Simulation summary

We ran PBE+D3(BJ) on TiMo3Se4Te4 (P3m1) (under biaxial strain of +2% in the (0001) plane) and found that its near-Fermi-level density of states (DOS, window half-width ≈ 0.4 eV) is 0.311 states/eV per atom, its strain energy is 8.067 meV per atom and its mean in-plane stress (negative in compression) is 2.943 GPa. When TaV4Si3 (I4/mcm) is calculated with DFT-r2SCAN, the near-Fermi-level density of states (DOS, window half-width ≈ 0.4 eV) is 0.701 states/eV per atom. When W2Mo2GeSi7 (Pm) is calculated with DFT (LDA), the near-Fermi-level density of states (DOS, window half-width ≈ 0.4 eV) is 0.140 states/eV per atom. We ran LAK on TaWC2 (C2/m) and found that its near-Fermi-level density of states (DOS, window half-width ≈ 0.4 eV) is 0.356 states/eV per atom. We ran DFT-r2SCAN on Ni2PCl (P4mm) and found that its near-Fermi-level density of states (DOS, window half-width ≈ 0.4 eV) is 0.811 states/eV per atom. We ran DFT-PBE on iron disilicide (Fmmm) (in the unit cell of FeGe2) and found that its near-Fermi-level density of states (DOS, window half-width ≈ 0.4 eV) is 0.369 states/eV per atom and its maximum local spin moment is 1.466 μB. We ran DFT-PBEsol on BaSr2Nb3O9 (P4/mmm) (remark: doubtful) and found that its near-Fermi-level density of states (DOS, window half-width ≈ 0.4 eV) is 0.233 states/eV per atom. We ran DFT-PBEsol on AgInPBr (P2/m) (at p = 1.5 GPa) and found that its near-Fermi-level density of states (DOS, window half-width ≈ 0.4 eV) is 0.278 states/eV per atom.